Computed values

Hf on Zn's site with added H near the interface of amorphous Al2O3 on amorphous InGaZn4O7, 2.3 Å into the amorphous InGaZn4O7 from interface 1 | DFT (r2SCAN) (remark: one site in one model; one charge is only metastable; the glass itself may hold the carrier; the same calculation in HSE06 missed its lab check) | transition level above valence band of amorphous InGaZn4O7 (+3/+1): 1.42 eV
an O vacancy with added H near the interface of amorphous HfO2 on amorphous InGaZn4O7, 1.8 Å into the amorphous InGaZn4O7 from interface 1 | HISS (remark: one site in one model; the glass itself may hold the carrier; the passivant doesn't stay bonded at the defect; includes a wider rearrangement of the stack; the same calculation in HSE06 missed its lab check) | transition level above valence band of amorphous InGaZn4O7 (+3/+1): 3.36 eV